Calculated properties

Crystal  Space group  Case  Method  Result  lab value
Mg6Cd9Bi2Se13  Cm  middle pair  r2SCAN  lattice parameter a 13.89 Å; cell length b 13.13 Å; cell parameter along the c axis 10.39 Å; shortest Bi···Bi pair distance d_min 6.125 Å  -
tetragonal TiVRu  I4mm, No. 107  Hf-on-Ti substitution (Hf_Ti), on 1 of 9 sublattice sites  r2SCAN  lattice parameter a 3.017 Å; cell parameter along the c axis 9.433 Å; average distance from the impurity site to the 14 nearest atoms 2.864 Å; change in cell volume per atom 1.367 %  -
tetragonal Ni6Zn2N  P4/mmm, No. 123  Hg-on-Zn substitution (HgZn), on 1 of 8 sublattice sites  r2SCAN  lattice parameter a 3.701 Å; cell parameter along the c axis 7.086 Å; average distance from the impurity site to the 12 nearest atoms 2.653 Å; change in cell volume per atom 1.599 %  -
monoclinic In5Ga2P4As3  Cm, No. 8  Pb-on-In substitution (PbIn) (site 5 of 5), on 1 of 10 sublattice sites  r2SCAN  lattice parameter a 18.18 Å; cell length b 4.159 Å; cell parameter along the c axis 10.22 Å; average distance from the impurity site to the 4 nearest atoms 2.734 Å; change in cell volume per atom 1.728 %  -
monoclinic La2HfO5  C2/c, No. 15  Cl-on-O substitution (ClO) (site 1 of 3), Cl doping level: 10%  HSE06  lattice parameter a 11.79 Å; cell length b 5.675 Å; cell parameter along the c axis 8.388 Å; average distance from the impurity site to the 2 nearest atoms 2.609 Å; change in cell volume per atom 7.339 %  -
tetragonal Pd7CuAs2  I4/mmm, No. 139  Si-on-As substitution (SiAs), on 1 of 6 sublattice sites  r2SCAN  lattice parameter a 3.979 Å; cell parameter along the c axis 19.64 Å; average distance from the impurity site to the 8 nearest atoms 2.447 Å; change in cell volume per atom -0.908 %  -
orthorhombic Zr2Pt2AlBi  Fdd2, No. 43  Co-on-Pt substitution (CoPt), on 1 of 8 sublattice sites  r2SCAN  lattice parameter a 8.961 Å; cell length b 8.953 Å; cell parameter along the c axis 12.65 Å; average distance from the impurity site to the 8 nearest atoms 2.655 Å; change in cell volume per atom -1.467 %  -
hexagonal barium titanate  -  Sb-on-Ti substitution (SbTi) (site 1 of 2), on 1 of 6 sublattice sites  r2SCAN  lattice parameter a 5.762 Å; cell parameter along the c axis 14.06 Å; average distance from the impurity site to the 6 nearest atoms 1.995 Å; change in cell volume per atom 2.002 %  -
trigonal RuIrPd  P3m1, No. 156  -  r2SCAN  lattice parameter a 2.715 Å; cell parameter along the c axis 13.33 Å  -
rhombohedral tin sesquiselenide (Sn2Se3)  R-3c, No. 167  -  PBEsol  lattice parameter a 6.978 Å; cell parameter along the c axis 19.49 Å; crystal density 5.751 g/cm3; nearest-neighbor distance averaged over all atoms 2.778 Å; shortest interatomic distance d_min 2.778 Å  -
Rh3In  Pmmn  -  r2SCAN  lattice parameter a 4.543 Å; cell length b 5.593 Å; cell parameter along the c axis 4.759 Å; crystal density 11.63 g/cm3; nearest-neighbor distance averaged over all atoms 2.718 Å; shortest interatomic distance d_min 2.706 Å  -
Mn2CoAl  F-43m  In substituting for Al, 1 in 8  r2SCAN  lattice parameter a 5.937 Å; average distance from the impurity site to the 8 nearest atoms 2.650 Å; change in cell volume per atom 1.551 %  -
cubic CaNi3O4  Pm-3n, No. 223  -  r2SCAN  lattice parameter a 5.397 Å  -
L12 TaCo3  Pm-3m, No. 221  Mn-on-Co substitution (MnCo), on 1 of 24 sublattice sites  PBEsol  lattice parameter a 3.594 Å; average distance from the impurity site to the 12 nearest atoms 2.548 Å; change in cell volume per atom 0.356 %  -
monoclinic Ca2MgZnBi4  C2, No. 5  Au-on-Zn substitution (AuZn), on 1 of 4 sublattice sites  r2SCAN  lattice parameter a 6.340 Å; cell length b 6.339 Å; cell parameter along the c axis 11.85 Å; average distance from the impurity site to the 8 nearest atoms 3.007 Å; change in cell volume per atom -0.394 %  -
hexagonal lanthanum oxide  -  -  HSE06  lattice parameter a 3.919 Å; cell parameter along the c axis 6.139 Å; crystal density 6.626 g/cm3; nearest-neighbor distance averaged over all atoms 2.430 Å; shortest interatomic distance d_min 2.356 Å  a = 3.938, c = 6.136 Å (P-3m1, 298 K), density = 6.51 g/cm³ (hexagonal, X-ray)
monoclinic PbP2O6  P21/c, No. 14  -  HSE06  lattice parameter a 7.374 Å; cell length b 8.095 Å; cell parameter along the c axis 17.58 Å  -
monoclinic FeAg3F7  Cm, No. 8  Pd-on-Ag substitution (PdAg) (7-fold site), on 1 of 9 sublattice sites  r2SCAN  lattice parameter a 7.952 Å; cell length b 7.113 Å; cell parameter along the c axis 6.311 Å; average distance from the impurity site to the 7 nearest atoms 2.370 Å; change in cell volume per atom 0.808 %  -
tetragonal PtNi2Cu5  I4/mmm, No. 139  -  PBEsol  lattice parameter a 3.609 Å; cell parameter along the c axis 14.21 Å; crystal density 11.30 g/cm3; nearest-neighbor distance averaged over all atoms 2.488 Å; shortest interatomic distance d_min 2.466 Å  -
tetragonal K2NiBr5  P4/mmm, No. 123  -  r2SCAN  lattice parameter a 7.126 Å; cell parameter along the c axis 5.029 Å  -
orthorhombic strontium lutetium oxide (SrLu2O4)  Fddd, No. 70  -  r2SCAN  lattice parameter a 9.625 Å; cell length b 9.626 Å; cell parameter along the c axis 9.640 Å  -
tetragonal BaYAg2  P4/mmm, No. 123  -  r2SCAN  lattice parameter a 3.800 Å; cell parameter along the c axis 7.814 Å; crystal density 6.503 g/cm3; nearest-neighbor distance averaged over all atoms 3.195 Å; shortest interatomic distance d_min 3.049 Å  -
monoclinic ZrTi2MoN2  P2/m, No. 10  B-on-N substitution (BN) (next to 4 Ti and 2 Zr), on 1 of 8 sublattice sites  r2SCAN  lattice parameter a 4.896 Å; cell length b 3.077 Å; cell parameter along the c axis 10.54 Å; average distance from the impurity site to the 6 nearest atoms 2.199 Å; change in cell volume per atom 1.859 %  -
orthorhombic Ca2CdBi2  Cmc21, No. 36  Hg-on-Cd substitution (HgCd), on 1 of 6 sublattice sites  r2SCAN  lattice parameter a 4.726 Å; cell length b 17.79 Å; cell parameter along the c axis 7.490 Å; average distance from the impurity site to the 4 nearest atoms 2.993 Å; change in cell volume per atom -0.102 %  -